First-principles data

Mn2Co2NiSb2 (Pmn21) was studied in r²SCAN, where its energy of formation equals -0.23 eV per atom. Within r²SCAN+rVV10, ZnBe3Te4 (P63mc) is found to have an energy of formation of -0.46 eV per atom. Within r²SCANh, Ca15Zn4BeO20 (P1) is found to have an energy of formation of -2.80 eV per atom. Within r²SCAN, Re2Au5Al2Si2 (I4/mmm) is found to have an energy of formation of -0.31 eV per atom. Ca4Ni3O10 (Pbca) was studied in r²SCAN, where its energy of formation equals -2.01 eV per atom. BeSb2 (C2/c) was studied in r²SCAN+rVV10, where its energy of formation equals 0.01 eV per atom. Ca2MoRe2O12 (C2/c) was studied in r²SCAN, where its energy of formation equals -2.35 eV per atom. DyRuSi2 (P21/m) was studied in r²SCAN, where its energy of formation equals -0.91 eV per atom. BaSrAlTaO6 (F-43m) was studied in HSE06, where its energy of formation equals -3.13 eV per atom. Within r²SCAN+U, CaFeO3 (Pnma) is found to have an energy of formation of -2.23 eV per atom. Within r²SCAN, TaW2 (Cmcm) is found to have an energy of formation of -0.09 eV per atom. PbV2O7 (P21/c) was studied in r²SCAN+U, where its energy of formation equals -1.90 eV per atom.